With rev-vdW-DF2, we obtain for NH3/Ru(10-15) with 1.8 acac nm⁻² preadsorbed (1.69 nm² cell, acac: acetylacetonate) a shortest bond from adsorbate N to surface Ru of 2.19 Å and a longest N-H bond length within the adsorbate of 1.03 Å.
With HSE06 on r²SCAN geometries, we obtain for an O atom (bonded to 1 In, 2 Ga and 1 Zn; to 2 Ga and 1 Zn without the defect; 3.83 Å from the defect) at an O vacancy with one H 2.1 Å away (charge -1; as H on metal; the missing O was bonded to 2 In, 1 Ga and 1 Zn; the metals nearest to the vacant site are In at 1.3 Å, In at 2.1 Å, Ga at 2.3 Å, Zn at 2.7 Å and Ga at 3.4 Å) in a-InGaZnO4 cooled at a rate of 3 × 10¹² K/s (remark: such values missed their lab check; a learned potential made the glass; metals trap two of the electrons, and in HSE06 such forms are almost never as stable as charge +1) a quadrupole coupling C_Q of ¹⁷O of -4.07 MHz.
Calculations on gaseous ZnCl(dmae) (name: chloro(2-dimethylaminoethoxo)zinc) with binary-encounter-Bethe (BEB) theory on G0W0 levels//ωB97X-D3(BJ) (remark: this method missed its lab check) yield a peak total electron-impact ionization cross section of 20.6 Å².
Calculations on the aqueous Sc(OH)2(H2O)-OSc(OH)2(H2O) + OH⁻ reaction (Sc–O cleavage, Sc2O3 cluster model) (3 more waters included explicitly, 1 mol dm⁻³ etchant, proceeds by hydrolysis) with B3LYP-D4/C-PCM (remark: this method missed its lab check; a lower path may exist; the metal has fewer neighbors than in many solids, so may react far more easily than its film; the metal may hold too few waters; ωB97M-V's barriers on metals are below measured ones; forms with a further bridge, which can be much lower, were left out) yield a Gibbs energy rise at 25 °C (between the two points that set ωB97M-V's barrier) of 45.0 kJ/mol.
With r²SCAN with half a core hole, we obtain for an O atom (neighbours In at 2.03 Å (which has 5 O), In at 2.07 Å (6 O), In at 2.10 Å (6 O)) in amorphous oxide of In and Ga in the atomic ratio 2:1 (pristine, quenched model 4, 1 eV broadening, energies calibrated against the measured ZnO peak) (remark: not checked against measurements; a learned potential made the glass) a peak cross-section of the O K-edge absorption (1st of 2 peaks) of 1.16 Mb and a peak cross-section of the O K-edge absorption (2nd of 2 peaks) of 1.06 Mb.
Calculations on neutral Si–O bond hydrolysis in Si(OSiH3)(OH)2–OSiH3 (SiO2 cluster model) in water (microsolvated with 1 extra H2O, in neat H2O, associative (via adduct)) with DLPNO-CCSD(T)/CBS//B3LYP-D4 plus ωB97M-V/SMD solvation (remark: this method missed its lab check; the change with temperature is unreliable) yield a log10 of the Eyring rate per bond in s⁻¹ (80 °C, in pure water) of -6.8 and a log10 of the Eyring rate per bond in s⁻¹ (160 °C, in pure water) of -4.9.
Calculations on vacancy-assisted lanthanum migration in cubic TaC in Fm-3m, cubic (Ta-site substitutional–vacancy pair, vacancy also on the Ta site) with r2SCAN (remark: not checked against measurements; activation energies built on it missed their lab check) yield a migration barrier (in all three dimensions) of 4.82 eV and a top of the highest hop in which the guest moves (above the lowest guest-vacancy pair) of 2.87 eV.
Calculations on an N atom (in C16H41HfN4; bonded to H, 2 C and Hf) of reacted Hf(NEt2)4 (turned into C16H41HfN4 (with H from the slab, on O)) on Si(100)-(2×1), with one OH and one H on each dimer, and every OH on the same side of the row (coverage 0.42 per nm²) with r²SCAN on r²SCAN+rVV10 geometries (remark: the surface is metastable, as it has a lower form; other products may be lower) yield a Bader charge of N (ground state) of -1.15 e, a Bader charge of N (with the core hole, counting its charge) of -1.21 e and an adsorbate's gain of Bader electrons with the core hole (which overstates the charge transfer) of 0.10.
Calculations on the Ia-3 phase of In2O3 in which bismuth substitutes for 6.25% of the indium atoms (1.9×10²¹ dopants per cm³) (ordered neutral dopants, site CN = 6 (O neighbors), undoped-host lattice (r2SCAN), site sym. -3, w/o SOC) with HSE06 on r²SCAN geometries (remark: not checked against measurements; another form is close in energy, and other methods may prefer it) yield a shift of the valence band edge on doping (aligned at the host's cores) of -0.058 eV, a spectral weight kept by the valence band edge of 95 % and a share of the valence band edge on Bi of 0.3 %.
With harmonic transition-state theory on optB88-vdW//rev-vdW-DF2, we obtain for Cl loss from adsorbed RhCl3 to give RhCl2* and Cl* on the Al/Rh termination of RhAl(110) after preadsorption of 7.9 CH3/nm² (supercell area of 1.01 nm²) (remark: the same calculation in rev-vdW-DF2 missed its lab check on clean surfaces' barriers; an adsorbed state may be short-lived; may be too fast, as any rise to the separated fragments isn't counted) a log10 of the forward rate constant in s⁻¹ (200 °C) of 8.7, a log10 of the forward rate constant in s⁻¹ (300 °C) of 9.4 and a log10 of the forward rate constant in s⁻¹ (400 °C) of 9.9.
Calculations on SiH3CH3(ads) on (Co,Si)-terminated CoSi(100) with PF3(ads) already present at 4.3 nm⁻² (supercell area of 1.17 nm²) with rev-vdW-DF2 (remark: this method missed its lab check on clean surfaces) yield an adsorption energy (negative if bound) of -1.12 eV.
With r²SCAN+rVV10, we obtain for the removal of one surface atom as IrO2(g) on initially bare Ir(111), after adsorbing 5.2 O per nm² (0.76 nm² cell) (remark: not checked against measurements; an upper bound) a removal energy (at the easiest site found, with any ligands taken from the surface) of 7.12 eV.
Calculations on the reaction SnH3* + H* → SnH2* + H2(g) (elimination from an adsorbed fragment; the group's H leaves with the other site's H) at the two atoms of one dimer (Ge-SnH3 and Ge-H) on otherwise H-covered Ge(001)-2×1 (2.56 nm² cell) with transition-state theory on HSE06-D3(BJ)//r²SCAN+rVV10 (remark: not checked against measurements) yield a log10 of the rate constant of crossing the barrier in s⁻¹ (300 °C) of -0.5, a log10 of the rate constant of crossing the barrier in s⁻¹ (400 °C) of 1.7 and a log10 of the rate constant of crossing the barrier in s⁻¹ (500 °C) of 3.2.
With r²SCAN+rVV10 on r²SCAN geometries, we obtain for an interstitial Ru in p-OSG (SiCOH), CH3/Si = 2/3 (charge: 0, configurational average over supercells) (remark: not checked against measurements; the glass is a bond-switching model; an electronic state is unsure; a saddle is unconfirmed; a lower path may be missing) a barrier to migrate 10 Å from its lowest site of 2.27 eV.
With transition-state theory on r²SCAN+rVV10, we obtain for a single Mn adatom at an A step (with a square microfacet) of Re(0001) (remark: this method missed its lab check on barriers; functionals disagree on its spin; the prefactor is assumed, and may be tenfold off) a rate per path of descending the step by exchange (25 °C) of 0.0068 s⁻¹, a rate per path of descending the step by exchange (100 °C) of 5.1 s⁻¹, a rate per path of descending the step by exchange (250 °C) of 9800 s⁻¹ and a rate per path of descending the step by exchange (400 °C) of 650000 s⁻¹.
With rev-vdW-DF2//r²SCAN+rVV10, we obtain for the reaction Sn(NH2)* + F* + NH3(g) → Sn(NH2)2* + HF(g) at a top Sn atom (originally bonded to 6 F) on SnF4 (001) (1.65 nm² supercell) (remark: not checked against measurements) a reaction energy of the ligand's uptake of -0.20 eV.
With r²SCAN+rVV10, we obtain for the reaction Al-O + HBr → Al-Br + H-O of one molecule with one Al-O bond in amorphous-phase Al2SiO5 (one 1.92 Å bond screened for low saddle-point and product energies, nearest neighbours 5 O for the attacked Al and 3 Al for the leaving O, whose remaining bonds lie 124° and 127° from this one) (remark: a learned potential made the glass; other bonds change too) a zero-point correction to the reaction energy (from the free gas and the empty glass) of 0.16 eV.
Calculations on [NbO(C2HO4)(C2O4)(H2O)2] (solvent: water) (distorted pentagonal bipyramidal, singlet, ligand bound by 4 carboxyl O, protonated at carboxyl O; ligand, in any protonation state: oxalate) with ωB97M-V/SMD//B3LYP-D4 with no outer waters yield a lowest Wiberg bond order from Nb to the ligand's carboxyl O of 0.19, a highest Wiberg bond order from Nb to the ligand's carboxyl O of 0.55, a Wiberg bond order from Nb to oxo of 1.99, a lowest Wiberg bond order from Nb to water of 0.33 and a highest Wiberg bond order from Nb to water of 0.37.
With PBEsol, we obtain for Si/Ce co-substituted ZrO2 (monoclinic, P21/c) with cation fractions of 6.25% and 6.25%, respectively (unstressed, disorder represented by a single Zr28Si2Ce2O64 quasirandom cell) (remark: not checked against measurements; the monoclinic phase is strongly distorted) an energy relative to the polar Pca21 phase of -55.9 meV per formula unit.
With r²SCAN+rVV10, we obtain for a 5-atom Bi cluster on monolayer WS2 (lowest heaped or upright form) a shortest Bi-Bi distance within the cluster of 2.97 Å, a shortest distance to a surface S atom of 3.43 Å, a net Bader charge on the cluster of 0.26 e, a net Hirshfeld spin moment on the cluster of 0.8 μB and an adhesion energy against the free cluster frozen in this shape (positive if bound) of 0.89 eV.
Calculations on Ga on Al's site next to Zn on Al's site in α-Al2O3 in R-3c (charge 0, spin 1/2, about C1 symmetry, nucleus: O with 4 Al at 1.87 to 2.01 Å, 2.52 Å from the atom with the most spin) with HSE06 (remark: HSE06, which gave the structure, may spread the hole too far) yield a net p spin on the atom (in its PAW sphere) of 0.096 electrons.
With r2SCAN, we obtain for Zn-substituted 3C-SiC (F-43m) at a doping level of 1.5×10²¹ atoms/cm³ (3.12% of Si lattice positions) (periodically doped with neutral impurities, r2SCAN cell parameters from before doping) (remark: not checked against measurements) a mean linear lattice strain if the cell were freed of 0.235 %, a linear lattice strain per dopant density of 1.55 Å³ and a computed change in the band gap from the dopants' lattice strain alone of 0.005 eV.
Calculations on Al(dmap)Cl2 adsorbed on Al-terminated Ni2Al3(10-11) (dmap: 1-dimethylamino-2-propoxide) with optB88-vdW//rev-vdW-DF2 (remark: the same calculation in rev-vdW-DF2 missed its lab check on binding energies) yield a harmonic free energy of adsorption at 10 Pa (200 °C) of -0.78 eV, a harmonic free energy of adsorption at 10 Pa (300 °C) of -0.50 eV and a harmonic free energy of adsorption at 10 Pa (400 °C) of -0.22 eV.
With HSE06 on r²SCAN geometries, we obtain for an In atom (bonded to 5 O; 3.38 Å from the defect) at an O vacancy with one H 2.5 Å away (charge -1; as H on metal; the missing O was bonded to 1 In and 3 Zn; the metals nearest to the vacant site are In at 1.6 Å, Zn at 1.8 Å, Zn at 1.8 Å, Zn at 2.1 Å and In at 3.4 Å) in amorphous oxide of In and Zn in the atomic ratio 1:2 (remark: such values missed their lab check, which had only other elements; a learned potential made the glass; it may ionize in a larger cell; metals trap two of the electrons, and in HSE06 such forms are almost never as stable as charge +1) a quadrupole coupling C_Q of ¹¹⁵In of -280 MHz.
With LDA, we obtain for wurtzite Zn0.67Mg0.33O with In on 4.17% of the cation sites and compensating vacancies on 2.08% of the cation sites (stress-free, one quasi-random Zn29Mg16In2O48 cell, uniform polarization reversal through the layered hexagonal structure) (remark: not checked against measurements) a switching barrier of 33.3 meV per formula unit, an energy of the reversed state relative to the start, with the dopants left in place of 0.3 meV per formula unit and a spontaneous polarization (half the charge switched along c) of 77.4 μC/cm².
Calculations on an O atom (bonded to 2 In and 2 Zn; 2.81 Å from the defect) at an O vacancy (charge 0; the missing O was bonded to 2 In and 2 Zn; nearest metals Zn at 1.4 Å, Zn at 1.5 Å, In at 2.4 Å, In at 2.6 Å and Zn at 3.6 Å) in a-In–Ga–Zn–O with cation ratio In:Ga:Zn = 3:1:1 with LAK on r²SCAN geometries (remark: such values missed their lab check; a learned potential made the glass) yield a quadrupole coupling C_Q of ¹⁷O of -2.63 MHz.
With DD-PBE0 on HSE06 geometries, we obtain for tantalum in an interstitial position (Ta_i) in cubic GaAs (charge +1, spin 1, about C3v symmetry, nucleus: Ga with 4 As at 2.39 to 2.61 Å and 1 Ta at 2.52 Å, 2.52 Å from the atom with the most spin) (remark: the isotropic part lacks core polarization) an isotropic ⁶⁹Ga hyperfine coupling a of -103 MHz and an axial ⁶⁹Ga hyperfine coupling b (A∥ = a + 2b) of 0.16 MHz.
Calculations on the reaction O-H* + O-Zr(NEt2)3* → (O)2Zr(NEt2)2* + HNEt2 (later ligand exchange; following O-H* + Zr(NEt2)4 → O-Zr(NEt2)3* + HNEt2; the grafted Zr is bonded to one O of the surface) on amorphous SiO2 with 4.1 OH per nm² (1.45 nm² cell) with r²SCAN+rVV10 (remark: one patch of a glass that a learned potential made) yield a highest occupied level of the slab (before the step, relative to vacuum) of -5.22 eV, a lowest unoccupied level of the slab (before the step, relative to vacuum) of -1.37 eV and a change in the cell's outward dipole (at the transition state, from the surface before the step) of 0.22 e Å.
Calculations on polar orthorhombic (Pca21) Hf0.75Zr0.25O2 with Ba on 6.25% of the cation sites and compensating vacancies on 3.12% of the O sites (stress-free, one quasi-random Hf23Zr7Ba2O62 cell, single domain, axis 1 the long one and 3 along the polarization as counted from fluorite) with r²SCAN+rVV10 (remark: not checked against measurements) yield a piezoelectric constant e33 of -1.53 C/m², a piezoelectric constant e31 of -1.53 C/m², a piezoelectric constant e32 of -1.86 C/m², a piezoelectric constant e15 of -0.30 C/m² and a piezoelectric constant e24 of 0.48 C/m².
Calculations on an In atom (bonded to 6 O at 2.08 to 2.26 Å) in amorphous In-Ga oxide (In:Ga = 1:5) (defect-free, quenched sample 3) with r2SCAN (remark: such values missed their lab check, which had only other elements; a learned potential made the glass; the sign means little, as η is near 1) yield a quadrupole coupling C_Q of ¹¹⁵In of 138 MHz and a field-gradient asymmetry η of 0.90.
With B2GP-PLYP-D3(BJ)//ωB97X-D3(BJ), we obtain for gaseous Co(EtCp)F (name: (ethylcyclopentadienyl)fluorocobalt) (remark: not checked against measurements) a vertical ionization energy of 8.50 eV, a vertical electron affinity of 1.49 eV, an adiabatic electron affinity of 1.63 eV and an anion vertical detachment energy of 1.66 eV.
With r2SCAN, we obtain for gold incorporated on the germanium sublattice (Au_Ge) in α-quartz GeO2 in P3121, trigonal (remark: this charge state isn't settled) a Bader charge of the Au atom (defect charge +2) of 0.81 e and a Bader charge of the Au atom (defect charge +1) of 1.14 e.